DFT results

[PBEsol ΔSCF on r2SCAN+rVV10 geometries] hydroxylated wurtzite ZnO(0001) (5.6 bridging OH/nm²), C atom (bonded to 2 H, O and C) of intact adsorbed EtOH, 0.92 nm⁻² coverage (remark: the slab has an unscreened polarization field; the slab's own field lowers the top's lines by roughly 0.2 eV against the substrate's; at best metastable, as a reacted form is lower; a bond of the surface opens): binding energy Eb of the carbon 1s level with respect to the vacuum level of the surface without adsorbates (calibrated to one measured line) = 290.02 eV
[a collision-limit estimate on CCSD(T)//PBE0-D3(BJ)] gas-phase reaction TiCl3Br → TiCl3 + Br (remark: not checked against measurements): upper bound on log10(k∞/s⁻¹) at 200 °C = -17.7, upper bound on log10(k∞/s⁻¹) at 300 °C = -11.7, upper bound on log10(k∞/s⁻¹) at 400 °C = -7.5
[optB88-vdW//rev-vdW-DF2] Al(dmap)(CH3)2 adsorbed on Cu(111), dmap: 1-dimethylamino-2-propoxide (remark: the same calculation in rev-vdW-DF2 missed its lab check): binding energy to the surface (negative if bound) = -1.13 eV, reaction energy of formation from solid aluminum and the gases CH4, H2O, NH3 and H2 = 2.77 eV
[CCSD(T)//PBE0-D3(BJ)] gas-phase reaction InEt2(hmds) + HF → InEtF(hmds) + C2H6, hmds: bis(trimethylsilyl)amido (remark: not checked against measurements): heat of reaction at 298 K (ΔH, negative if exothermic) = -99.3 kJ/mol
[RPBE on rescaled r2SCAN geometries] Al3Sc (space group Pm-3m, no. 221), freestanding (110) thin film (t = 0.43 nm), 3 atomic layers thick, Al-terminated top and bottom, current in the [001] direction at 300 K (remark: not checked against measurements; functionals differ widely on its moments): width-normalized ballistic conductance at ΔEF = -0.2 eV = 3.83 G₀/nm, width-normalized ballistic conductance at ΔEF = -0.1 eV = 4.35 G₀/nm, width-normalized ballistic conductance at ΔEF = +0.1 eV = 4.06 G₀/nm, width-normalized ballistic conductance at ΔEF = +0.2 eV = 3.84 G₀/nm
[DFT-PBEsol] 4H-SiC (space group P6_3mc, no. 186), point defect Nb_C, polytype 4H, site C(k), defect charge +1, Nb off-site after relaxation (remark: from a small supercell, whose images affect the defect strongly): shortest Nb–C distance among the neighbors of Nb and of its initial site = 2.27 Å, radial force constant for the shortest Nb–C contact (counting C atoms neighbouring Nb or its unrelaxed site) = 8.8 eV/Å², interatomic distance from Nb to each of its 3 nearest Si among the neighbours of Nb and of its original site = 2.31 Å, longitudinal force constant between Nb and each of the 3 nearest Si atoms neighboring it or its starting site = 15.1 eV/Å², distance r(Nb–Si) to the 4th nearest Si (counting atoms neighbouring Nb or its site before relaxation) = 2.66 Å, Nb–Si stretching force constant for the 4th nearest Si among the neighbors of Nb and of its initial site = 4.8 eV/Å²
[DFT (r2SCAN)] a-In-Ga-O (cation ratio In:Ga = 1:1), Ga atom (neighbours O at 1.80, 1.85 and 1.86 Å; nearest metal In at 2.95 Å; 1.65 Å from the defect) with the most spin in its sphere at an O vacancy (charge +1; the missing O was bonded to 2 In and 1 Ga; nearest metals Ga at 1.7 Å, In at 1.9 Å, In at 2.7 Å, Ga at 3.1 Å and Ga at 3.2 Å) (remark: not checked against measurements; a learned potential made the glass; this method's Ga and In couplings were 30 to 70% too small in two measured radicals; the isotropic part lacks core polarization; this form is never the stable one in HSE06): ⁶⁹Ga isotropic hyperfine coupling constant = 1322 MHz, gallium-69 principal hyperfine value of least magnitude = 1258 MHz, principal value of A(⁶⁹Ga) with the second-largest magnitude = 1260 MHz, largest-magnitude principal value of the ⁶⁹Ga hyperfine tensor = 1446 MHz
[r2SCAN + T-matrix] C (space group Fd-3m), interstitial Ni, neutral (remark: not checked against measurements): phonon frequency at the scattering resonance = 3.0 THz